Simulation summary

DFT (r2SCAN) predicts that a Zn atom (bonded to 4 O; 3.10 Å from the defect) at interstitial H (charge +1; as a hydroxyl; nearest metals In at 2.6 Å, In at 2.6 Å, Ga at 2.8 Å, Zn at 3.1 Å and In at 3.1 Å) in reduced-density amorphous InGaZnO4 (ρ = 5.53 g cm⁻³) (remark: not checked against measurements; a learned potential made the glass; includes a lasting rearrangement of the glass; without the cell's charged background, about 0.2 eV higher per unit of positive charge; with the core hole its sign may differ) has an initial-state chemical shift of the Zn 1s binding energy from its mean in the defect-free film of 0.30 eV and an initial-state ΔBE(Zn 1s) vs. the same atom without the defect of 0.03 eV.